Formula & Symmetry & Functional & Remark & Calculated bandgap energy [eV] & experiment \\
\hline
F$_7$NiTl & P2$_1$ & r2SCAN+U & - & 1.59 & - \\
LiO$_4$VZn & Pna2$_1$ & HSE06 hybrid DFT & - & 4.91 & - \\
GeO$_3$Pb & R$\bar{3}$ & vdW-DF3-opt2 & - & 3.00 & GeO3Pb (phase not stated): optical gap = 3.94 eV (powder, nanostructure, flower-like microstructures of nanorods 100-300 nm wide, optical absorption edge) \\
BO$_3$Sn & R$\bar{3}$ & HSE06 hybrid DFT & - & 3.99 & - \\
Ba$_2$C$_6$Cs$_2$Mg$_3$O$_{18}$ & R$\bar{3}$ & HSE06+D3 & - & 5.51 & - \\
Cl$_2$S$_2$Zr & P$\bar{1}$ & an optimally tuned hybrid with spin-orbit coupling & - & 2.99 & - \\
CaCl$_4$Pb & C2/m & vdW-DF-cx & - & 3.66 & - \\
CsInO$_2$ & P6$_3$/mmc & DD-r2SCANH with spin-orbit coupling & - & 4.54 & - \\
O$_5$P$_2$Pr$_4$Zn$_2$ & R$\bar{3}$m & HSE06 hybrid DFT & 4f levels left out & 1.99 & - \\
CoH$_2$O$_4$Rh & Cm & HSE06 hybrid DFT & - & 1.88 & - \\
AsO$_5$Ta & P4/n & HSE06 hybrid DFT & - & 5.29 & - \\
As$_4$BrKO$_6$ & P6/mmm & HSE06 hybrid DFT & - & 4.27 & - \\